DFT results

tetragonal Zr3SiO8 (I-42m, tetragonal), v_O, on the 8i (0.2, 0.2, 0.42) site by r2SCAN with HSE06 band edges -> unpaired-electron count n_unp at a net charge of +2 0.00, unpaired-electron count n_unp at a net charge of 0 0.00, unpaired-electron count n_unp at a net charge of -1 1, unpaired-electron count n_unp at a net charge of -2 0.00
gamma-Ca2SiO4 (Pnma), interstitial O by r2SCAN with HSE06 band edges -> unpaired-electron count n_unp at a net charge of +1 1, unpaired-electron count n_unp at a net charge of 0 0.00, unpaired-electron count n_unp at a net charge of -1 1, unpaired-electron count n_unp at a net charge of -2 0.00
chalcopyrite-type SnZnSb2, Sb_Sn by r2SCAN+rVV10 with HSE06 band edges -> unpaired-electron count n_unp at a net charge of +1 0.00, unpaired-electron count n_unp at a net charge of 0 1
rhombohedral Nb7TaLi8O24 (R3, rhombohedral), W_Nb, 9b (0.17, 0.83, 0.11) by r2SCAN with HSE06 band edges (remark: further charges may be stable) -> unpaired-electron count n_unp at a net charge of +1 0.00, unpaired-electron count n_unp at a net charge of 0 1, unpaired-electron count n_unp at a net charge of -1 0.00
orthorhombic NbCu3Se2S2 (Cmm2, orthorhombic), N_S by r2SCAN with HSE06 band edges (remark: further charges may be stable) -> unpaired-electron count n_unp at a net charge of 0 1, unpaired-electron count n_unp at a net charge of -1 0.00
hexagonal BaSi4O9 (P-6c2, hexagonal), Si_i by r2SCAN with HSE06 band edges -> unpaired-electron count n_unp at a net charge of +4 0.00, unpaired-electron count n_unp at a net charge of +2 0.00, unpaired-electron count n_unp at a net charge of +1 1, unpaired-electron count n_unp at a net charge of 0 0.00, unpaired-electron count n_unp at a net charge of -1 1, unpaired-electron count n_unp at a net charge of -2 0.00
ilmenite-type MgGeO3 (R-3, rhombohedral), H_i by r2SCAN with HSE06 band edges -> unpaired-electron count n_unp at a net charge of +1 0.00, unpaired-electron count n_unp at a net charge of 0 1, unpaired-electron count n_unp at a net charge of -1 0.00
bixbyite In2O3, Be_In, 24d site (0.28, 0, 0.25) by r2SCAN with HSE06 band edges -> unpaired-electron count n_unp at a net charge of +3 0.00, unpaired-electron count n_unp at a net charge of +2 1, unpaired-electron count n_unp at a net charge of +1 0.00, unpaired-electron count n_unp at a net charge of 0 1, unpaired-electron count n_unp at a net charge of -1 0.00